Simulation summary

PBEsol predicts that Bi₂IrLiO₆ [R3, no. 146] has a formation energy of -1.23 eV per atom.